DFT results

O vacancy in the interfacial region between an amorphous Al$_{2}$O$_{3}$ film and the ZnO(11$\bar{2}$0) substrate, 0.5 Å into the a-Al$_{2}$O$_{3}$ from interface 1 by TASK (remark: one site in one model; shallow levels aren't counted; a lower structure may be missing) -> lowest-energy charge state over the entire ZnO bandgap 2 e